Crystal & System & Method & Remark & Transition-state energy (relative to the separated reactants) [eV] & Activation barrier (from the adsorbed state) [eV] & Shift of the transition-state energy by the inhibitor (inhibited less uninhibited surface, each at its best site) [eV] & Reaction energy (from the separated reactants to the adsorbed products) [eV] \\
\hline
Ru(0001) (clean surface) & reaction Ru(dmpd)2 → C14H21Ru* + H* (by C-H scission; Ru(dmpd)2 = bis(2,4-dimethylpentadienyl)ruthenium) at a full inhibitor layer of aniline (bound by aniline → C6H6N* + ½ H2; 1.9 per nm²), 1.57 nm² periodic slab model & optB88-vdW//r²SCAN+rVV10 & not checked against measurements & 0.16 & 1.34 & 2.77 & -0.66 \\